Simulation summary

We ran DFT-HSE06 on a monoclinic Au2Ag7Ga2(010) slab (C2/m) (12.0 Å thick film) and found that its calculated band gap is 0.00 eV. We ran DFT-r2SCAN on monoclinic Si5CGe4 (Cm) (remark: doubtful: it includes the strain energy of another functional's geometry) and found that its formation energy is 0.19 eV per atom. We ran DFT-PBEsol on a neutral ruthenium vacancy defect (next to 4 Hf and 4 Sc) in trigonal Sc2HfRu3 (P-3m1) (36-atom host supercell) and found that its density of states within about 0.4 eV of the Fermi level is 0.655 states/eV per atom. We ran DFT-r2SCAN on monoclinic Y5Ir2O12 (C2/m) and found that its density of states within about 0.4 eV of the Fermi level is 0.199 states/eV per atom, its spin polarisation near the Fermi level is -80.59 % and its largest spin moment on one atom is 0.750 μB. We ran DFT-PBEsol on a substitutional carbon impurity at the oxygen site in delafossite PdCoO2 (sublattice concentration 1/14) and found that its substitution energy is 3.81 eV. When monoclinic Pd2Au5Ag2 (C2/m) is calculated with PET-OMAD-S (machine-learned potential), the volume is 16.3 Å³ per atom. When a tetragonal ZrVSb(001) slab (I4/mmm) (14.3 Å thick film) is calculated with BLYP, the work function is 2.67 eV. When a monoclinic V4Rh(010) slab (C2/m) (4.1 Å thick film) is calculated with DFT-HSE06, the work function is 4.45 eV. When AgCuZnGeTe4 (I-4) is calculated with HSE12, the density of states within about 0.4 eV of the Fermi level is 0.018 states/eV per atom. When NdSF (P4/nmm) is calculated with HSE12s, the largest spin moment on one atom is 2.856 μB. We ran DFT-PBEsol on a substitutional lithium impurity at the ruthenium site in orthorhombic RuB2 (Pmmn) (sublattice concentration 1/8) and found that its density of states within about 0.4 eV of the Fermi level is 0.244 states/eV per atom. When a substitutional titanium impurity at the chromium site in rock-salt CrN (sublattice concentration 1/16) is calculated with DFT-PBEsol (remark: not the ground state), the lattice constant a is 4.066 Å, the mean distance from the doped site to its 6 nearest neighbours is 2.068 Å and the change in volume per atom is 1.353 %. We ran DFT-HSE06 on trigonal Hf3PdNiAuAl3 (P3) and found that its density of states within about 0.4 eV of the Fermi level is 0.426 states/eV per atom. We ran DFT-r2SCAN on a substitutional copper impurity at the mercury site (next to 2 Se and 2 Te) in triclinic Cd3Hg2Se4Te (P1) (sublattice concentration 1/6) (remark: doubtful: the moment doesn't fit the electron count, so bands are partly filled on this k-mesh) and found that its net spin moment of the cell is 0.572 μB and its largest spin moment on one atom is 0.141 μB. When a (001) film of Cr2Rh5 (about 10 Å thick ({11-23} on the underlying hexagonal axes)) is calculated with N12, the magnetic moment is 0.18 μB per atom. We ran EAM (force field) on tetragonal Fe4NiPt5Cu2 (I4/mmm) and found that its volume is 12.4 Å³ per atom. We ran PBEsol+DMFT on rhombohedral Ni2InTaO6 (R3) and found that its largest lasting moment of a d shell in the paramagnet is 1.875 μB and its largest instantaneous moment of a d shell is 1.911 μB. When a tetragonal TaWMo2(110) slab (P4/mmm) (9.0 Å thick film) is calculated with DFT-HSE06, the density of states within about 0.2 eV of the Fermi level is 0.594 states/eV per atom. We ran rVV10 on AmAs (Fm-3m) and found that its magnetic moment is 3.01 μB per atom. We ran DFT-r2SCAN on Ag substituting for Zr in ZrGeO4 (C2/c) (1 in 4) and found that its lattice constant a is 6.895 Å, its lattice constant b is 10.75 Å, its lattice constant c is 4.852 Å, its mean distance from the doped site to its 8 nearest neighbours is 2.310 Å and its change in volume per atom is 1.528 %. We ran r2SCAN+D3(BJ)-ATM on monoclinic Rb2SiS3 (C2/m) and found that its calculated widest gap near the Fermi level is 3.259 eV and its calculated gap between filled and empty levels is 3.259 eV. We ran DFT-PBEsol on a rhombohedral Cd4HgSTe4(11-20) slab (R3m) (4.5 Å thick film) and found that its ionization energy is 5.37 eV. We ran DFT-r2SCAN on a substitutional gallium impurity at the copper site in stannite-type Cu2HgGeS4 (sublattice concentration 1/10) and found that its lattice constant a is 5.583 Å, its lattice constant c is 10.47 Å, its mean distance from the doped site to its 4 nearest neighbours is 2.332 Å and its change in volume per atom is 2.522 %. When a substitutional antimony impurity at the calcium site (8-fold site) in rhombohedral Ca4IrO6 (R-3c) (sublattice concentration 1/16) is calculated with DFT-r2SCAN, the calculated gap between filled and empty levels is 0.042 eV.